Computed values

| compound | symmetry | case | theory | remark | result |
|---|---|---|---|---|---|
| CaAu2Zn5 | Immm | - | DFT (PBEsol) | - | near-Fermi-level density of states (DOS, window half-width ≈ 0.4 eV) 0.385 states/eV per atom |
| LaZrAs | P4/nmm | neutral As vacancy (VAs), 24-atom cell | r2SCAN meta-GGA | - | near-Fermi-level density of states (DOS, window half-width ≈ 0.4 eV) 0.939 states/eV per atom |
| La2FeAlO6 (100) surface | I4/m | 8.1 Å film | SOGGA | not the ground state | maximum site-projected spin moment 3.950 μ_B |
| GeSi3 | P-4m2 | - | B3PW91 | - | calculated maximum gap around the Fermi energy 1.511 eV; calculated E_gap (HOMO-LUMO) 1.511 eV |